Computed values

## Ag2HgPbS2Te2 (Fmm2, no. 42)
PET-OMAD-S (machine-learned potential) results
V/N: 28.9 Å3/atom

## TaWS3Se (P3m1, no. 156)
DFT (LDA) results
V/N: 18.4 Å3/atom

## Mg6IrPd2 (P-3m1, no. 164)
AM05 results
V/N: 17.0 Å3/atom

## MnCaSe2 (R-3m, no. 166)
optPBE-vdW results
remark: not the ground state
V/N: 23.4 Å3/atom

## AuLi2Zn (F-43m, no. 216)
DFT-PBEsol results
V/N: 14.4 Å3/atom

## MgTi5 (P-6m2, no. 187), at 15 GPa
DFT-PBEsol results
V/N: 15.4 Å3/atom

## MgZrP2 (R-3m)
DFT (LDA) results
V/N: 18.1 Å3/atom

## CdPb4S2Se3 (Imm2, no. 44)
PET-MAD-S 1.6 (machine-learned potential) results
V/N: 35.7 Å3/atom

## Ba2PtZn (Amm2, no. 38)
DFT (r2SCAN) results
V/N: 33.0 Å3/atom

## Y2NiGa (P4/mmm, no. 123)
DFT-PBEsol results
V/N: 20.3 Å3/atom

## TaNb3C4 (I4/mmm, no. 139)
DFT (r2SCAN) results
V/N: 11.2 Å3/atom

## ScHOSe (P21/m)
MACE-MPA-0 (machine-learned potential) results
V/N: 14.5 Å3/atom